Simulation summary

compound	space group	system	method	modulus of rigidity [GPa]	E-modulus [GPa]
Hg₂CuBSe₄	I4̄	-	DFT (r2SCAN)	25	66
InSiSe₃	R3̄	-	DFT (r2SCAN)	14	35
NbHTe2	R3m	-	r2SCAN+rVV10	29	70
Co₂₄Fe₇Ge	Pm3̄m	-	DFT (r2SCAN)	69	186
AuRbS₃	C2/c	-	r2SCAN+rVV10	6	17
In4Sn3O12	P-1	-	r2SCAN+rVV10	70	188
GdTlNa₂Cl₆	R3̄	-	DFT (r2SCAN)	8	21
PtNiMn₂Sb₂	R3m	-	DFT (r2SCAN)	43	115
ordered ZnSe₀.₇₅S₀.₂₅	I4̄2m	-	r2SCAN+rVV10	31	81
Na₂GeS₃	P2₁/c	-	r2SCAN+rVV10	13	33
Mn₂CaF₆	P3̄1m	-	r2SCAN+rVV10	27	73
CeSiBO5	P31	-	DFT (r2SCAN)	73	190
V6Cr3Mn	P21/m	no spin	DFT (r2SCAN)	47.7	134
Ag₄K₃Te₄	Pbam	-	r2SCAN+rVV10	9	25
Ba8Zn7Tc(CO3)8F16	Pm	-	DFT (r2SCAN)	31	81
NiZr₂Ge	P2₁/m	-	DFT (r2SCAN)	66	172